Calculated properties

At the B3LYP-D4/C-PCM with no outer waters level, [CuF(H₂O)₂] in water (T-shaped, singlet) shows a highest harmonic wavenumber of 3844 cm-1. According to B3LYP-D4/C-PCM with no outer waters, [ReO₂F₂(OH)(H₂O)] in water (distorted octahedron, spin multiplicity 1) has a highest harmonic wavenumber of 3804 cm-1.